Crystal & Case & Functional & Remark & ¹⁷O C_Q [MHz] \\
\hline
amorphous InGaZnO$_{4}$ quenched at 3 K/ps & O atom (bonded to 2 In and 1 Zn at 1.94 to 2.10 Å) (the lower in coupling of 2 such), sample 3, generated by quenching, no defect introduced & HSE06 on r2SCAN geometries & such values missed their lab check; a learned potential made the glass & 4.95 \\